Simulation summary

When interstitial H in CuAuGa2O4 in P-6m2 (in the growth that favours it most) is calculated with r²SCAN with HSE06 band edges, the defect formation energy E^f for a mid-gap Fermi level is 1.81 eV. When La_Sn in La2S5Sn in #55 (optimal growth conditions for forming the defect) is calculated with r²SCAN with HSE06 band edges (remark: further charges may be stable), the defect formation energy E^f for a mid-gap Fermi level is 0.95 eV. When Lu vacancy (V_Lu) diffusion in M'-LuO4Ta in #13 (ion charge: 3, path: the easiest) is calculated with HSE06 on a learned potential's paths, the E_m is 2.54 eV. We ran PBE0 on Ga_In in bixbyite In2O3 in #206 and found that its trap level E_t − E_v (0/+) is 0.62 eV. When In_Hf in ferroelectric orthorhombic HfO2 is calculated with PBE0 (remark: the host may rearrange around In_Hf(+1)), the trap level E_t − E_v (0/+) is 0.85 eV. We ran HSE06 on Ca on Sn's site in rutile SnO2 in P42/mnm and found that its μ_spin(q = 0) is 2 μ_B, its μ_spin(q = -1) is 1 μ_B and its μ_spin(q = -2) is 0 μ_B. We ran HSE06 on the (11-1) surface of stranskiite (As2CuO8Zn2) (top layer O, then O and ZnO, from the bulk band edges) and found that its electron affinity (EA) is 5.57 eV. We ran r²SCAN+rVV10 with HSE06 band edges on Pr on Sr's site in Sr2GaAlSe5 in Cmc21 (site 4a at 0 0.12 0.38, in the growth that favours it most) and found that its defect formation energy E^f for a mid-gap Fermi level is -0.13 eV. When the Ge2PrRh2 (101) surface in #139 (top layer half a layer of Pr, then Rh) is calculated with r²SCAN, the surface energy σ is 1.59 J/m2. When Be_Al in Al2MgO4 spinel (optimal growth conditions for forming the defect) is calculated with r²SCAN with HSE06 band edges, the defect formation energy E^f for a mid-gap Fermi level is 1.37 eV. We ran r²SCAN+rVV10 with HSE06 band edges on V_Mg in CdMgSe4Zn2 in #121 (remark: further charges may be stable) and found that its free-to-bound emission linewidth at 300 K (electron capture in charge state -1) is 0.36 eV. When F2NpO6P2 in #12 is calculated with r²SCAN+rVV10, the exfoliation energy (E_exf) is 18.1 meV/Å^2, the exfoliation energy per atom is 47 meV/atom and the monolayer E_vac − E_VBM is 6.77 eV. We ran DD-RSH-CAM on V_O in BaO4S in #62 (on the 8d position, fractional coordinates 0.08, 0.03, 0.81) (remark: further charges may be stable) and found that its trap level E_t − E_v (0/2+) is 4.10 eV and its trap depth E_c − E_t (0/2+) is 6.56 eV. We ran HSE06 on a substitutionally disordered alloy of Cu2CdSiSeS3 in #31 and found that its bandgap calculated with spin–orbit coupling (SOC) is 2.12 eV and its calculated bowing parameter b of the energy gap is 0.08 eV. We ran r²SCAN on Ba12O19V4 in #12 and found that its μ_V is 0.85 μ_B. When F_N in BFN2Sr2 in #62 (Wyckoff position 4c at (0.32, 0.25, 0.73), growth conditions giving the defect its lowest formation energy) is calculated with r²SCAN with HSE06 band edges (remark: further charges may be stable), the E_f(q = +2, E_F = E_VBM) is 0.04 eV, the E_f(q = +1, E_F = E_VBM) is 1.01 eV and the E_f(q = 0, E_F = E_VBM) is 1.71 eV. When the (001) surface of EuSn in Cmcm (ending in EuSn over EuSn) is calculated with r²SCAN, the perpendicular relaxation of the outermost europium atoms away from the slab's central plane is 0.18 Å and the perpendicular relaxation of the outermost tin atoms away from the slab's central plane is 0.16 Å. We ran HSE06 on Zr_La in Au3Bi4La3 in #220 and found that its trap level E_t − E_v (0/+) is 0.77 eV and its trap depth E_c − E_t (0/+) is 0.00 eV. We ran r²SCAN on the Al4Pt13Y6 (211) surface in #229 (top layer Pt, then Y, half a layer of Al and Y2Pt2) and found that its E_vac − E_F is 3.70 eV. We ran DD-RSH-CAM on interstitial O in α-Bi2O2(SeO3) in Aem2 (remark: further charges may be stable) and found that its trap level E_t − E_v (2−/0) is 3.35 eV and its trap depth E_c − E_t (2−/0) is 1.53 eV. We ran DD-RSH-CAM on N_S in Ag2CdGeS4 in #31 (2a (0, 0.38, 0.87)) and found that its trap level E_t − E_v (0/+) is 0.40 eV, its trap depth E_c − E_t (0/+) is 1.88 eV, its trap level E_t − E_v (−/0) is 1.06 eV and its trap depth E_c − E_t (−/0) is 1.21 eV. When the åkermanite-type Ba2CoGe2O7 (100) surface (top layer O, then Ba) is calculated with r²SCAN+U, the Co magnetic moment (topmost sites, within atomic spheres) is 2.41 μ_B. When the Au3Ca5 (001) surface in #140 (top layer half a layer of Au, then 2 Ca) is calculated with r²SCAN, the surface energy σ is 0.58 J/m2. We ran r²SCAN on the AgGdSi (0001) surface in #189 (top layer Ag3Si2, then Gd3Si) and found that its E_vac − E_F is 4.75 eV. We ran r²SCAN+rVV10 on the CdSe4Zn3 (114) surface in #115 (top layer CdSe4Zn3, then CdSe4Zn3) and found that its perpendicular relaxation of the outermost zinc atoms away from the slab's central plane is -0.51 Å and its perpendicular relaxation of the outermost cadmium atoms away from the slab's central plane is -0.41 Å. We ran r²SCAN on the ThCr2Si2-type Pd2Sb2Sr (001) surface (top layer half a layer of Sr, then Sb) and found that its surface energy σ is 0.76 J/m2. We ran HSE06 on the DyLiO12P4 (001) surface in #15 (top layer O, then 2 O, from the bulk band edges) (remark: 4f levels left out) and found that its electron affinity (EA) is 1.00 eV. When V_Ba in double perovskite Ba2InO6Ta is calculated with HSE06, the trap level E_t − E_v (2−/0) is 0.56 eV and the trap depth E_c − E_t (2−/0) is 5.32 eV. We ran HSE06 on N_S in Cd3HgS4 in #215 (remark: further charges may be stable) and found that its trap level E_t − E_v (2+/3+) is 0.23 eV, its trap depth E_c − E_t (2+/3+) is 1.44 eV, its trap level E_t − E_v (−/2+) is 0.61 eV and its trap depth E_c − E_t (−/2+) is 1.05 eV. We ran r²SCAN on the B6C (0001) surface in #166 (top layer 3 B, then C) and found that its average surface stress (f_xx + f_yy)/2 (positive in tension) is -0.3 N/m. We ran r²SCAN+rVV10 on CeCl5Pu in #11 and found that its E_above_hull is 34 meV/atom, its E_coh per atom is 4.63 eV per atom and its mass density is 4.95 g cm⁻³. When Na2OsO4 in P-62m is calculated with r²SCAN, the volume per atom is 11.7 Å3/atom.